{"formula": "wurtzite GaN with Sb on 33.3% of the cation sites", "case": "stress-free, one quasi-random Ga32Sb16N48 cell", "xc": "r2SCAN+rVV10", "remark": "this method missed its lab check", "high-frequency dielectric constant perpendicular to the c axis": 8.39, "ε∞,∥": 9.61}
{"formula": "wurtzite Al0.67Sc0.33N alloyed with Be at 2.08% of the metal sites and O at 2.08% of the non-metal sites", "case": "zero stress, one Al31Sc16BeN47O special quasirandom structure (SQS)", "xc": "hybrid DFT (HSE06)", "remark": "the same calculation in r2SCAN+rVV10 missed its lab check", "high-frequency dielectric constant perpendicular to the c axis": 4.70, "ε∞,∥": 4.92}
{"formula": "lutetium-doped wurtzite AlN (16.7% of cation sites)", "case": "(0001) film, biaxial strain ε = +2%, one quasi-random cation arrangement in an Al40Lu8N48 cell", "xc": "DFT (r2SCAN)", "remark": "the same calculation in r2SCAN+rVV10 missed its lab check", "high-frequency dielectric constant perpendicular to the c axis": 4.65, "ε∞,∥": 4.82}
{"formula": "wurtzite AlN with O on 6.25% of the anion sites and compensating vacancies on 2.08% of the cation sites", "case": "(0001) film at -3% biaxial strain, Al47N45O3 cell", "xc": "r2SCAN+rVV10", "remark": "this method missed its lab check", "high-frequency dielectric constant perpendicular to the c axis": 4.03, "ε∞,∥": 4.28}
{"formula": "boron-doped wurtzite AlN (4.17% of cation sites)", "case": "(0001) film, biaxial strain ε = -2%, one quasi-random cation arrangement in an Al46B2N48 cell", "xc": "DFT (r2SCAN)", "remark": "the same calculation in r2SCAN+rVV10 missed its lab check", "high-frequency dielectric constant perpendicular to the c axis": 4.17, "ε∞,∥": 4.41}
{"formula": "lanthanum-doped wurtzite Al0.83Sc0.17N (4.17% of cation sites)", "case": "zero stress, one Al38Sc8La2N48 special quasirandom structure (SQS)", "xc": "hybrid DFT (HSE06)", "remark": "the same calculation in r2SCAN+rVV10 missed its lab check", "high-frequency dielectric constant perpendicular to the c axis": 4.66, "ε∞,∥": 4.79}
{"formula": "Ca/Hf co-substituted wurtzite AlN with cation-site fractions of 16.7% Ca and 16.7% Hf", "case": "zero stress, one Al32Ca8Hf8N48 special quasirandom structure (SQS)", "xc": "DFT-PBEsol", "remark": "the same calculation in r2SCAN+rVV10 missed its lab check", "high-frequency dielectric constant perpendicular to the c axis": 5.42, "ε∞,∥": 5.64}
{"formula": "cation-deficient wurtzite AlN with 6.25% of cation sites vacant to compensate Ge on 18.8% of cation sites", "case": "zero stress, one Al36Ge9N48 special quasirandom structure (SQS)", "xc": "r2SCAN+rVV10", "remark": "this method missed its lab check", "high-frequency dielectric constant perpendicular to the c axis": 4.41, "ε∞,∥": 4.57}
{"formula": "Zn/Ge co-substituted wurtzite AlN with cation-site fractions of 12.5% Zn and 12.5% Ge", "case": "zero stress, one Al36Zn6Ge6N48 special quasirandom structure (SQS)", "xc": "DFT (LDA)", "remark": "the same calculation in r2SCAN+rVV10 missed its lab check", "high-frequency dielectric constant perpendicular to the c axis": 4.86, "ε∞,∥": 5.11}
{"formula": "hexagonal wurtzite AlN", "case": "(0001) thin film under -1% biaxial strain", "xc": "DFT-PBEsol", "remark": "the same calculation in r2SCAN+rVV10 missed its lab check", "high-frequency dielectric constant perpendicular to the c axis": 4.51, "ε∞,∥": 4.76}
{"formula": "Ca/Sn co-substituted wurtzite AlN with cation-site fractions of 16.7% Ca and 16.7% Sn", "case": "zero stress, one Al32Ca8Sn8N48 special quasirandom structure (SQS)", "xc": "DFT (LDA)", "remark": "the same calculation in r2SCAN+rVV10 missed its lab check", "high-frequency dielectric constant perpendicular to the c axis": 5.34, "ε∞,∥": 5.55}
{"formula": "wurtzite ZnO with Li on 4.17% of the cation sites and In on 4.17% of the cation sites", "case": "stress-free, one quasi-random Zn44Li2In2O48 cell", "xc": "DFT (LDA)", "remark": "the same calculation in r2SCAN+rVV10 missed its lab check", "high-frequency dielectric constant perpendicular to the c axis": 5.11, "ε∞,∥": 5.15}
{"formula": "cation-deficient wurtzite Al0.75Sc0.25N with 2.08% of cation sites vacant to compensate Hf on 6.25% of cation sites", "case": "(0001) film, biaxial strain ε = -1%, one quasi-random cation arrangement in an Al32Sc12Hf3N48 cell", "xc": "r2SCAN+rVV10", "remark": "this method missed its lab check", "high-frequency dielectric constant perpendicular to the c axis": 4.98, "ε∞,∥": 5.26}
{"formula": "wurtzite Al0.67Sc0.33N with substitutional Ca on 12.5% of cations, charge-compensated by N vacancies on 4.17% of the N sublattice", "case": "zero stress, one Al26Sc16Ca6N46 special quasirandom structure (SQS)", "xc": "DFT (r2SCAN)", "remark": "the same calculation in r2SCAN+rVV10 missed its lab check", "high-frequency dielectric constant perpendicular to the c axis": 5.16, "ε∞,∥": 5.45}
{"formula": "Zn/Hf co-substituted wurtzite AlN with cation-site fractions of 8.33% Zn and 8.33% Hf", "case": "zero stress, one Al40Zn4Hf4N48 special quasirandom structure (SQS)", "xc": "hybrid DFT (HSE06)", "remark": "the same calculation in r2SCAN+rVV10 missed its lab check", "high-frequency dielectric constant perpendicular to the c axis": 4.48, "ε∞,∥": 4.72}
{"formula": "indium-doped wurtzite GaN (16.7% of cation sites)", "case": "(0001) film, biaxial strain ε = +2%, one quasi-random cation arrangement in a Ga40In8N48 cell", "xc": "DFT-PBEsol", "remark": "the same calculation in r2SCAN+rVV10 missed its lab check", "high-frequency dielectric constant perpendicular to the c axis": 6.54, "ε∞,∥": 6.61}
{"formula": "lanthanum-doped wurtzite Al0.67Sc0.33N (12.5% of cation sites)", "case": "zero stress, one Al26Sc16La6N48 special quasirandom structure (SQS)", "xc": "DFT-PBEsol", "remark": "the same calculation in r2SCAN+rVV10 missed its lab check", "high-frequency dielectric constant perpendicular to the c axis": 6.17, "ε∞,∥": 6.38}
{"formula": "wurtzite ZnO with Na on 4.17% of the cation sites and Y on 4.17% of the cation sites", "case": "stress-free, one quasi-random Zn44Na2Y2O48 cell", "xc": "DFT (r2SCAN)", "remark": "the same calculation in r2SCAN+rVV10 missed its lab check", "high-frequency dielectric constant perpendicular to the c axis": 4.18, "ε∞,∥": 4.24}
{"formula": "magnesium-doped wurtzite ZnO (50% of cation sites)", "case": "zero stress, one Zn24Mg24O48 special quasirandom structure (SQS)", "xc": "r2SCAN+rVV10", "remark": "this method missed its lab check", "high-frequency dielectric constant perpendicular to the c axis": 3.40, "ε∞,∥": 3.47}
{"formula": "wurtzite GaN alloyed with Mg at 4.17% of the metal sites and O at 4.17% of the non-metal sites", "case": "zero stress, one Ga46Mg2N46O2 special quasirandom structure (SQS)", "xc": "DFT (LDA)", "remark": "the same calculation in r2SCAN+rVV10 missed its lab check", "high-frequency dielectric constant perpendicular to the c axis": 5.57, "ε∞,∥": 5.73}
{"formula": "Ca/Hf co-substituted wurtzite GaN with cation-site fractions of 8.33% Ca and 8.33% Hf", "case": "(0001) film, biaxial strain ε = 0%, one quasi-random cation arrangement in a Ga40Ca4Hf4N48 cell", "xc": "DFT (LDA)", "remark": "the same calculation in r2SCAN+rVV10 missed its lab check", "high-frequency dielectric constant perpendicular to the c axis": 6.00, "ε∞,∥": 6.20}
{"formula": "Be/Hf co-substituted wurtzite AlN with cation-site fractions of 8.33% Be and 8.33% Hf", "case": "zero stress, one Al40Be4Hf4N48 special quasirandom structure (SQS)", "xc": "DFT (LDA)", "remark": "the same calculation in r2SCAN+rVV10 missed its lab check", "high-frequency dielectric constant perpendicular to the c axis": 4.86, "ε∞,∥": 5.16}
{"formula": "Ca/Zr co-substituted wurtzite AlN with cation-site fractions of 16.7% Ca and 16.7% Zr", "case": "(0001) film, biaxial strain ε = 0%, one quasi-random cation arrangement in an Al32Ca8Zr8N48 cell", "xc": "r2SCAN+rVV10", "remark": "this method missed its lab check", "high-frequency dielectric constant perpendicular to the c axis": 5.11, "ε∞,∥": 5.26}
{"formula": "neodymium-doped wurtzite GaN (16.7% of cation sites)", "case": "zero stress, one Ga40Nd8N48 special quasirandom structure (SQS)", "xc": "hybrid DFT (HSE06)", "remark": "the same calculation in r2SCAN+rVV10 missed its lab check", "high-frequency dielectric constant perpendicular to the c axis": 5.64, "ε∞,∥": 5.72}